## As2InSe3Y6 (space group C2/m, #12)
r²SCAN+rVV10 results
bulk resistivity times mean free path along the axis where the product is largest: 35.3 ×10⁻¹⁶ Ω m²

## Au5Ca5Zn2 (space group C2/m, #12)
DFT (r2SCAN) results
lightness in the CIE L*a*b* color space: 81
a* value: 2
CIE 1976 b* coordinate: 4
CIE 1976 a,b chroma: 5

## SiTe3Ti (space group R-3, #148)
r²SCAN+rVV10 results
in-plane electron effective mass m*_ab: 2.2 m_e
conduction-band effective mass along c: 16 m_e

## Au4Mg2Ni (space group I4/mmm, #139)
DFT (r2SCAN) results
occupation n_3d per Ni atom: 9.0
occupied Ni 3d band centre relative to E_F: -1.33 eV
occupation n_5d per Au atom: 9.8
occupied Au 5d band centre relative to E_F: -4.96 eV

## C8H8Cu3I3N6S (space group P-1, #2)
r²SCAN+rVV10 results
m_e* at 15° from [1−10]: 2.1 m_e
m_e* at 8° from [10−1]: 6.3 m_e
m_e* at 24° from [111]: 12 m_e

## Ir6SiZn5 (space group Immm, #71)
DFT (r2SCAN) results
volume-normalised absorption cross-section of a small spherical particle in water over 400–700 nm: 18 μm²/μm³
volume-normalised absorption cross-section of a small spherical particle in water over 700–1350 nm: 8.5 μm²/μm³

## Mg5I2O12 (space group P1)
r²SCAN + spin-orbit coupling results
spin-splitting energy ΔE (VB): 2 meV
conduction-band spin splitting: 0.00 meV

## BiPu3Rb4Se8 (space group R-3m, #166)
r²SCAN+rVV10 results
formation energy: -1.6 eV per atom